[PBEsol] AgSn5 (No. 69), neutral tin-site vacancy (10-fold site), simulation box of 24 atoms: average nearest-neighbor outward relaxation at the defect site = -0.152 Å, max. displacement of host atoms = 0.244 Å
[r2SCAN] Au2CaGaGe (No. 129), neutral antisite gold on the germanium sublattice, simulation box of 30 atoms: average nearest-neighbor outward relaxation at the defect site = 0.148 Å, max. displacement of host atoms = 0.267 Å
[r2SCAN] Ir2TaTi5 (No. 115), neutral titanium-site vacancy (site 1 of 2), simulation box of 32 atoms: average nearest-neighbor outward relaxation at the defect site = -0.015 Å, max. displacement of host atoms = 0.319 Å
[r2SCAN] AgSiSr (No. 119), neutral strontium-site vacancy (next to 8 Ag and 4 Si), simulation box of 30 atoms: average nearest-neighbor outward relaxation at the defect site = 0.051 Å, max. displacement of host atoms = 0.134 Å
[r2SCAN] Ni3Si4 (No. 2), neutral nickel-site vacancy (10-fold site), simulation box of 35 atoms: average nearest-neighbor outward relaxation at the defect site = -0.061 Å, max. displacement of host atoms = 0.176 Å
[r2SCAN] AlFe2Ta (No. 123), neutral aluminum-site vacancy, simulation box of 32 atoms: average nearest-neighbor outward relaxation at the defect site = 0.021 Å, max. displacement of host atoms = 0.070 Å
[r2SCAN] Ge2HfO8Sn (No. 44), neutral antisite hafnium on the germanium sublattice (site 1 of 2), simulation box of 36 atoms: average nearest-neighbor outward relaxation at the defect site = 0.121 Å, max. displacement of host atoms = 0.176 Å
[r2SCAN] Al2Ga3P3Sb2 (No. 8), neutral phosphorus-site vacancy (site 1 of 2), simulation box of 30 atoms: average nearest-neighbor outward relaxation at the defect site = -0.245 Å, max. displacement of host atoms = 0.984 Å
[r2SCAN] Zr4GaSi (I422), neutral Si vacancy, 24-atom cell: average nearest-neighbor outward relaxation at the defect site = 0.017 Å, max. displacement of host atoms = 0.040 Å
[r2SCAN] Ga3NiRh2 (No. 123), neutral rhodium-site vacancy, simulation box of 24 atoms: average nearest-neighbor outward relaxation at the defect site = -0.042 Å, max. displacement of host atoms = 0.099 Å
[r2SCAN] RuIr2NiAl4 (P4mm), neutral Ir vacancy (8-fold site), 32-atom cell: average nearest-neighbor outward relaxation at the defect site = -0.034 Å, max. displacement of host atoms = 0.051 Å
[r2SCAN] Pd2AuAgSn4 (P2/m), neutral Au-on-Sn antisite (next to 1 Ag, 2 Au and 3 Pd), 32-atom cell: average nearest-neighbor outward relaxation at the defect site = 0.013 Å, max. displacement of host atoms = 0.072 Å
[r2SCAN] Ag4CaY3 (No. 123), neutral calcium-site vacancy, simulation box of 32 atoms: average nearest-neighbor outward relaxation at the defect site = 0.086 Å, max. displacement of host atoms = 0.143 Å
[r2SCAN] Ga5P4Sb (I-4), neutral Ga vacancy (next to 3 P and 1 Sb), 30-atom cell: average nearest-neighbor outward relaxation at the defect site = -0.274 Å, max. displacement of host atoms = 0.722 Å
[r2SCAN] CuOSc3 (No. 63), neutral oxygen-site vacancy, simulation box of 30 atoms: average nearest-neighbor outward relaxation at the defect site = 0.050 Å, max. displacement of host atoms = 0.069 Å
[r2SCAN] Al3RhRu2 (No. 164), neutral rhodium-site vacancy, simulation box of 36 atoms: average nearest-neighbor outward relaxation at the defect site = 0.023 Å, max. displacement of host atoms = 0.034 Å
[r2SCAN] As4Ga8PSb3 (No. 8), neutral gallium-site vacancy (site 5 of 8), simulation box of 32 atoms: average nearest-neighbor outward relaxation at the defect site = -0.209 Å, max. displacement of host atoms = 0.358 Å
[r2SCAN] Co3Pt4Ni (I4/mmm), neutral Ni-on-Co antisite (next to 4 Ni and 8 Pt), 32-atom cell: average nearest-neighbor outward relaxation at the defect site = -0.001 Å, max. displacement of host atoms = 0.014 Å
[r2SCAN] Nb2Pd5Ru (No. 55), neutral antisite palladium on the ruthenium sublattice, simulation box of 32 atoms: average nearest-neighbor outward relaxation at the defect site = 0.024 Å, max. displacement of host atoms = 0.104 Å
[r2SCAN] AgPt5Zn4 (No. 123), neutral antisite silver on the platinum sublattice (site 2 of 3), simulation box of 40 atoms: average nearest-neighbor outward relaxation at the defect site = 0.040 Å, max. displacement of host atoms = 0.079 Å
[r2SCAN] GeIn3O6 (No. 36), neutral antisite germanium on the indium sublattice (5-fold site), simulation box of 40 atoms: average nearest-neighbor outward relaxation at the defect site = 0.062 Å, max. displacement of host atoms = 0.259 Å
[r2SCAN] hP16-B3W, neutral boron-site vacancy, simulation box of 48 atoms: average nearest-neighbor outward relaxation at the defect site = 0.029 Å, max. displacement of host atoms = 0.123 Å
[r2SCAN] Ti2Ta2Ru3Cu (R3m), neutral Ti vacancy (next to 3 Cu and 5 Ru), 32-atom cell: average nearest-neighbor outward relaxation at the defect site = -0.350 Å, max. displacement of host atoms = 1.020 Å
[r2SCAN+D3(BJ)] NbS4W (No. 160), neutral sulfur-site vacancy (site 7 of 8), simulation box of 36 atoms: average nearest-neighbor outward relaxation at the defect site = -0.001 Å, max. displacement of host atoms = 0.049 Å
[r2SCAN] LaRh6In5 (Cmmm), neutral Rh vacancy (13-fold site), 36-atom cell: average nearest-neighbor outward relaxation at the defect site = -0.013 Å, max. displacement of host atoms = 0.163 Å
[r2SCAN] InMg7 (No. 12), neutral antisite indium on the magnesium sublattice (next to 12 Mg), simulation box of 32 atoms: average nearest-neighbor outward relaxation at the defect site = -0.006 Å, max. displacement of host atoms = 0.024 Å
[r2SCAN] CGeSi2 (No. 25), neutral germanium-site vacancy (site 3 of 3), simulation box of 48 atoms: average nearest-neighbor outward relaxation at the defect site = -0.251 Å, max. displacement of host atoms = 0.415 Å
[r2SCAN+D3(BJ)] Ga6Se5Te (No. 156), neutral selenium-site vacancy (site 3 of 5), simulation box of 36 atoms: average nearest-neighbor outward relaxation at the defect site = -0.291 Å, max. displacement of host atoms = 0.291 Å
[r2SCAN] Ni4AuAgIn6 (P2/m), neutral Ni vacancy (site 2 of 4), 36-atom cell: average nearest-neighbor outward relaxation at the defect site = 0.014 Å, max. displacement of host atoms = 0.100 Å
[r2SCAN] Al2C3Hf2Ti3 (No. 160), neutral titanium-site vacancy (site 1 of 3), simulation box of 40 atoms: average nearest-neighbor outward relaxation at the defect site = 0.078 Å, max. displacement of host atoms = 0.078 Å
[r2SCAN+rVV10] CaITeTl (No. 160), neutral calcium-site vacancy, simulation box of 28 atoms: average nearest-neighbor outward relaxation at the defect site = 0.027 Å, max. displacement of host atoms = 0.159 Å
[r2SCAN] C3MoSiTi (No. 156), neutral titanium-site vacancy (site 2 of 2), simulation box of 48 atoms: average nearest-neighbor outward relaxation at the defect site = 0.083 Å, max. displacement of host atoms = 0.218 Å